Computed values

| Crystal | Space group | Case | Functional | Remark | Result |
|---|---|---|---|---|---|
| Ga dangling bond (backed by two As and one O) with added F near the interface of Al2O3 on Ga-terminated GaAs(001) | - | 0.7 Å into the GaAs from interface 1, the upper cation-terminated (001) face of GaAs against Al2O3 | HISS | one site in one model; shallow levels aren't counted; a lower structure may be missing; the passivant also bonds to other atoms | stable charge state across the GaAs band gap 0.00 e |
| NH2NH adsorbed on (111)-oriented rhodium after prior adsorption of 1.9 C₅H₅ groups per nm² | - | 1.57 nm² cell | RPBE//rev-vdW-DF2 | the same calculation in rev-vdW-DF2 missed its lab check on clean surfaces; the clean surface's cell may differ in width | shift in adsorption energy vs. the clean surface (positive if weaker) 0.41 eV |
| amorphous In-Ga-Zn-O (In:Ga:Zn = 4:1:1) | - | O atom (bonded to 5 In; 3.00 Å from the defect) at an O vacancy (charge 0; the missing O was bonded to 3 In and 2 Zn; nearest metals In at 1.5 Å, In at 2.3 Å, In at 2.4 Å, Zn at 2.4 Å and Zn at 2.5 Å) | r2SCAN meta-GGA | such values missed their lab check; a learned potential made the glass | ¹⁷O QCC (C_Q) 0.92 MHz; asymmetry ηQ of the quadrupole coupling tensor 0.74 |
| O in-diffusion at Al/Ni-terminated NiAl(110) | - | the most weakly bound atom of an adsorbed layer of 5.7 O atoms/nm² (4 per cell), with the others left on the surface, from its most stable site on the surface to that up to 2.15 Å deep | RPBE on rescaled rev-vdW-DF2 geometries | not checked against measurements; metastable, as a structure with another adatom moved lies lower; the saddle leads to a state with another adatom moved | effective barrier for the overall process, ZPE not included 1.90 eV |
| Cu substituted on the Co sublattice at the Si-terminated CoSi2(111) ‖ Ru(0001) coincidence interface | - | substituting for Co 1.4 Å from the interface plane, one solute atom per 0.86 nm², matched at 7:13 surface cells, rotated by 5.2°, Ru strained by 2% and 2% | r2SCAN meta-GGA | not checked against measurements; an idealized interface, with no sites tried inside the Ru | segregation energy relative to a substitutional site in bulk CoSi2 (negative = favorable segregation) 0.18 eV |
| AlN in the flat-layer P6_3/mmc-type hexagonal structure (planarity imposed), with Mg on 8.33% and Si on 8.33% of cation sites | - | clamped to the wurtzite phase's (0001) plane at 0% biaxial strain, one quasi-random Al40Mg4Si4N48 cell | DFT (PBEsol) | not checked against measurements | total energy difference with respect to the wurtzite-phase film 382.4 meV per formula unit |
| quartz (O2Si) | P3221 | N on the O site paired with Zr on the Si site (N_O–Zr_Si), charge +2, spin 1/2, about C1 symmetry, nucleus: Zr with 6 O at 1.87 to 2.89 Å and 1 N at 2.17 Å, part of the defect, 2.17 Å from the atom with the most spin | r²SCAN on HSE06 geometries | - | ⁹¹Zr quadrupole coupling constant CQ 25.1 MHz; Voronoi spin population of the atom 0.004 electrons |
| a-In-Zn-O (cation ratio In:Zn = 2:1) | - | O atom (bonded to 1 In and 3 Zn at 1.93 to 2.27 Å), defect-free, quenched sample 8 | LAK on r²SCAN geometries | such values missed their lab check; a learned potential made the glass; the sign means little, as η is near 1 | ¹⁷O QCC (C_Q) 1.89 MHz |
| monoclinic Ga2O3 | - | C on the O site (C_O), charge -1, spin 1/2, on the O site with 3 Ga at a mean 1.87 Å, about Cs symmetry | HSE06 hybrid DFT | - | net unpaired spin on all carbon atoms combined 0.81 electrons; net unpaired spin on all gallium atoms combined 0.04 electrons; net unpaired spin on all oxygen atoms combined 0.15 electrons |
| a-In-Zn-O (cation ratio In:Zn = 1:1) | - | O atom (neighbours Zn at 1.90 Å (which has 4 O), Zn at 1.97 Å (4 O), Zn at 2.01 Å (4 O), In at 2.07 Å (5 O); 2.3 Å from the defect) at an O vacancy (charge +2; the missing O was bonded to 2 In and 2 Zn; nearest metals In at 2.2 Å, Zn at 2.3 Å, Zn at 2.5 Å, In at 2.7 Å and Zn at 2.9 Å) | r2SCAN meta-GGA | such values missed their lab check; a learned potential made the glass; includes a lasting rearrangement of the glass; the sign means little, as η is near 1 | ¹⁷O QCC (C_Q) 1.43 MHz; asymmetry ηQ of the quadrupole coupling tensor 0.94 |
| T-phase (P42/nmc) Hf0.5Zr0.5O2 (101) film with 6 layers of metal ions and vacuum on both sides | - | indexed on a 3.6 × 3.6 × 5.2 Å cell, Hf and Zr in alternate planes, with 2 H2O taken up on each face, doped with 2 La for Hf and 1 O vacancy per 45 Å² cell, dopants in the outermost cation layer at the face with the higher vacuum level before doping | LDA on r²SCAN+rVV10 geometries | not checked against measurements; includes a lasting rearrangement of the host; sensitive to the arrangement of H | change in vacuum level difference upon doping (initially higher-E_vac face minus initially lower-E_vac face) -0.86 eV |
| gas-phase SiHCl3 activation by Rh(CH2CHCH2)(CO)2 through oxidative addition to yield RhH(CH2CHCH2)(SiCl3)(CO)2 | - | - | PBE0-D3(BJ)//ωB97X-D3(BJ) | the same calculation in ωB97M-V missed its lab check on activation energies | enthalpy of the singlet transition state relative to the separated reactants at 298 K -4.7 kJ mol⁻¹ |